Calculated properties

crystal, space group, system, functional, remark, result
Mg2Zn3S4Se, R3m, on the lattice of Cd2Zn3S4Se, DFT-r2SCAN, without LO-TO splitting, ω_max(Γ) 385 1/cm
PdPt3Ge2Si2, Pm, +1.5% (010) biaxial strain, PET-MAD-S 1.6 (machine-learned potential), -, average volume per atom 15.9 Å3/atom
Au4Pd, C2/m, "+3% equibiaxial strain in (010), other strain components zero", DFT-PBEsol, -, mean NN distance 2.876 Å; minimum distance from Pd to its nearest neighbors 2.874 Å; maximum distance from Pd to its first-shell neighbors 2.956 Å
NaNbCl6, -, "sheet, +3% biaxial strain in its plane", HSE06@PBE, -, VBM depth below vacuum 8.69 eV
VOCl, -, "sheet, +2% biaxial strain in its plane", vdW-DF-C09, -, magnetic moment per atom 0.67 μ_B/atom
ordered Na0.75Li0.25I, R-3m, -, PBE+D3(BJ), -, "theoretical direct gap E_g,dir 4.077 eV"
Sr2SnTiO6, Amm2, -, DFT-r2SCAN, -, theoretical bandgap energy 3.00 eV
SnGeSTe, R3m, -, B3LYP, -, theoretical bandgap energy 0.93 eV